Computed values

We ran r2SCAN on a (001) slab of SnYZr (space group P4/nmm) and found that its WF is 3.0 eV.
We ran r2SCAN on a (110) slab of CaPRh (space group P2<sub>1</sub>3) and found that its WF is 2.6 eV.
We ran r2SCAN on a (110) slab of CuS<sub>8</sub>Sn<sub>4</sub> (space group F-43m) and found that its WF is 6.1 eV.
We ran r2SCAN on a (110) slab of AlFe<sub>2</sub>Mo (space group Fm-3m) and found that its WF is 4.7 eV.
We ran r2SCAN on the (100) surface of ErNiSn (space group Pnma) (no spin) and found that its WF is 2.7 eV.
When a (10-11) slab of Cu<sub>3</sub>Si<sub>2</sub>Sr (space group P6/mmm) is calculated with r2SCAN, the WF is 3.3 eV.
We ran r2SCAN on the (112) surface of SrMg2Au4 (space group I4/mmm) and found that its WF is 3.6 eV.
When a (110) slab of Al<sub>4</sub>Co<sub>5</sub>Mn (space group P4/mmm) is calculated with r2SCAN, the WF is 4.9 eV.
We ran r2SCAN+rVV10 on a (12-38) slab of Au<sub>4</sub>MgSc<sub>3</sub> (space group R-3m) and found that its WF is 3.6 eV.
When a (103) slab of BaBi<sub>2</sub>OSc<sub>2</sub> (space group P4/mmm) is calculated with r2SCAN+rVV10, the WF is 3.4 eV.
We ran r2SCAN+rVV10 on a (0001) slab of CN<sub>3</sub>Y<sub>8</sub> (space group R-3m) and found that its WF is 4.0 eV.
When a (120) slab of BNbOs (space group Pbam) is calculated with r2SCAN, the WF is 4.7 eV.
When a (10-10) slab of ErPm<sub>3</sub> (space group P6<sub>3</sub>/mmc) is calculated with r2SCAN, the WF is 3.1 eV.
When the (0001) surface of PrAl2Si2 (space group P-3m1) is calculated with r2SCAN+rVV10, the WF is 4.4 eV.
When the (111) surface of La2Cu2Sn (space group Cmmm) is calculated with r2SCAN, the WF is 3.4 eV.
We ran r2SCAN on a (001) slab of Ag<sub>2</sub>Cu<sub>3</sub> (space group P4/nmm) and found that its WF is 4.2 eV.